First-principles data

With optB88-vdW//r²SCAN+rVV10, we obtain for the reaction Mo(CO)6 → Mo(CO)5* + CO on β-Si3N4(0001) with 6.0 Cl and 6.0 NH per nm² (1.50 nm² cell) (remark: not checked against measurements) a ΔE$_{rxn}$ (separated reactants → adsorbed products) of 0.68 eV, an overall reaction energy, separated reactants to separated products of 0.86 eV and an energy cost of desorbing the volatile by-product of 0.18 eV. Calculations on an O atom (neighbours Zn at 1.99 Å (which has 3 O), In at 2.08 Å (5 O), In at 2.11 Å (5 O), Zn at 2.42 Å (4 O); 2.39 Å from the defect) at an O vacancy (charge 0; the missing O was bonded to 1 In and 3 Zn; nearest metals Zn at 1.5 Å, Zn at 1.7 Å, Zn at 1.7 Å, Zn at 2.7 Å and In at 3.0 Å) in non-crystalline In-Zn oxide of metal composition In:Zn = 1:1 with LAK ΔSCF on r²SCAN geometries (remark: not checked against measurements; a learned potential made the glass; it may ionize in a larger cell; includes a lasting rearrangement of the glass) yield an O 1s binding energy relative to the average for oxygen in the defect-free film of 0.05 eV. Calculations on gaseous IrOF4 (name: tetrafluorooxoiridium) with ωB97M-V//ωB97X-D3(BJ) yield a ground-state spin multiplicity (2S + 1) of 2. With HSE06, we obtain for missing O atom with 2 H atoms added, near the boundary of amorphous HfO$_{2}$ on amorphous InGaZn$_{4}$O$_{7}$ (z = 0.9 Å into amorphous InGaZn$_{4}$O$_{7}$, with z = 0 at interface 2) (remark: one site in one model; includes a wider rearrangement of the stack; not checked against measurements) a binding energy, positive = bound, referenced to 2 separate H interstitial atoms 5.8 Å into the amorphous InGaZn$_{4}$O$_{7}$, at E$_{F}$ = E$_{C}$(a-InGaZn$_{4}$O$_{7}$) of 1.46 eV. Calculations on the recoil ejection of Cl from the surface of chlorinated monoclinic HfO2(-111), with 2.3 terminal Cl and 6.9 bridging Cl per nm² (kick along the outward normal to the Cl atom, which has 2 Cl-Hf bonds to the surface and lies 0.69 Å below the highest atom, 1.31 nm² cell at 0 K, one trajectory after a recoil of 6.276 eV) with r²SCAN molecular dynamics yield a maximum restoring force F$_{max}$ on Cl of 2.52 eV/Å, a height gained by the chlorine atom at the force maximum of 0.79 Å, an ejection angle from the surface normal as the Cl clears the surface of 18 degrees, a kinetic energy of the outgoing chlorine atom transverse to the surface normal as it comes free of 0.09 eV, an instantaneous kinetic energy of the substrate atoms as the Cl breaks clear of 0.34 eV and a largest displacement of any substrate atom when the chlorine atom breaks free of the surface of 0.67 Å. Calculations on the γ-line for a rigid shift of 1/2[1$\bar{1}$1] on the (110) plane of tetragonal MoSi$_{2}$ in I4/mmm, #139 (2.33 Å between the planes across the cut, 3% out-of-plane tensile strain, constant-stress enthalpy including the work term of the normal load) with RPBE on r²SCAN geometries (remark: not checked against measurements) yield an unstable stacking fault energy γ$_{usf}$ with relaxation only normal to the slip plane of 1842 mJ/m². Calculations on MoCl5 adsorbed on a full inhibitor layer of methanesulfonic acid (bound by MeSO3H + OH* → CH3SO3* + H2O; 3.6 per nm²), less one molecule per cell, on amorphous Al2O3 with 7.2 OH per nm² (1.11 nm² cell, gas at 10 Pa) with transition-state theory on HSE06-D3(BJ)//r²SCAN+rVV10 (remark: not checked against measurements; one patch of a glass that a learned potential made; the adsorbed precursor has a lower state, perhaps behind a barrier; the slab has a lower form; with estimated vibrations) yield a common logarithm of the fraction of sites occupied by the intact molecule at equilibrium at 400 °C, disregarding reactions of -4.8. Calculations on an isolated pair of neutral Ga and Br atoms (lowest electronic state found, relative to the separate atoms) with scalar-relativistic MP2 (remark: not checked against measurements) yield a potential energy of interaction with the atoms 0.35 Å apart of 4752.1 eV, a potential energy of interaction with the atoms 0.4 Å apart of 3305.9 eV, a potential energy of interaction with the atoms 0.45 Å apart of 2375.8 eV, a potential energy of interaction with the atoms 0.5 Å apart of 1729.6 eV, a potential energy of interaction with the atoms 0.6 Å apart of 977.8 eV and a potential energy of interaction with the atoms 0.7 Å apart of 556.7 eV. Calculations on Rh adatom on suspended graphene with a 5-7 tilt grain boundary (misorientation angle 21.8°) with rev-vdW-DF2 on r²SCAN+rVV10 geometries (remark: the same calculation in r2SCAN+rVV10 missed its lab check) yield an E$_{ads}$ at the most favorable site, referenced to the isolated atom, positive for binding of 2.33 eV, a transition-state energy relative to the isolated atom, for passage through the sheet of 2.68 eV, a most favorable site energy, adatom on the perfect sheet as reference of -0.56 eV and a ΔE$_{TS}$ for passing through the sheet (ref. adatom on pristine sheet) of 4.45 eV. With ωB97M-V/C-PCM//B3LYP-D4 with no outer waters and a literature proton hydration energy, we obtain for the acid–base equilibrium [VF(H$_{2}$O)$_{5}$]²⁺ ⇌ H⁺ + [VF(OH)(H$_{2}$O)$_{4}$]⁺ in aqueous medium (remark: the same calculation in ωB97M-V/SMD missed its lab check) a pKa value at 25 °C of -7.7. Calculations on HgPt2Se3 in P-3m1 (r2SCAN structure) with PBEsol yield an areal ballistic conductance for transport normal to the (0001) plane of 0.0805 ×10¹⁵ S/m², an areal ballistic conductance for transport normal to the (10$\bar{1}$0) plane of 0.120 ×10¹⁵ S/m², an areal ballistic conductance for transport normal to the (11$\bar{2}$0) plane of 0.120 ×10¹⁵ S/m² and an areal ballistic conductance for transport normal to the (10$\bar{1}$1) plane of 0.0974 ×10¹⁵ S/m². With PBE0-D3(BJ), we obtain for the gas-phase reaction SiCl3(NSi2H6) → SiCl3 + NSi2H6 (NSi2H6: disilylamido) (remark: not checked against measurements) a BDE at 298 K of 462.2 kJ mol⁻¹ and a reaction entropy at 298 K and 1 bar of 203 J/(mol K). With B2GP-PLYP-D3(BJ)//ωB97X-D3(BJ), we obtain for electron-impact dissociative attachment of RuO$_{2}$Br gas forming RuOBr and O⁻ (remark: not checked against measurements; a ground state's spin is unsure) a thermochemical threshold E$_{th}$(0 K) of 4.08 eV. Calculations on an O atom (bonded to 1 In and 2 Ga; 3.72 Å from the defect) at interstitial H (charge +1; as a hydroxyl; nearest metals In at 2.6 Å, Zn at 2.7 Å, In at 2.7 Å, Ga at 2.7 Å and In at 2.8 Å) in amorphous oxide with a metal composition of In:Ga:Zn = 3:1:1 with r2SCAN (remark: such values missed their lab check; a learned potential made the glass) yield a ¹⁷O QCC (C_Q) of 3.76 MHz and an EFG tensor asymmetry of 0.59. Calculations on V_Si at an undissociated perfect screw dislocation in cubic Si in Fd$\bar{3}$m, #227 (Burgers vector 1/2⟨110⟩, line along ⟨110⟩, core structure: glide set, reconstructed with a double period, one defect per 15.4 Å of line) with dielectric-dependent r²SCAN hybrid on r²SCAN geometries (remark: the same calculation in r2SCAN missed its lab check; the clean core has a lower form) yield a defect–dislocation binding energy for q = 0, positive for attraction of 2.57 eV. With ωB97M(2) with measured sublimation enthalpies and rev-vdW-DF2's formation energy of the solid, we obtain for the reaction CoCp(CO)2(g) + 2 SiH4(g) → CoSi2(s) + 5/2 C2H2(g) + 2 CO(g) + 4 H2(g) (remark: the same calculation in ωB97M-V missed its lab check) a 298 K reaction enthalpy of 5.86 eV.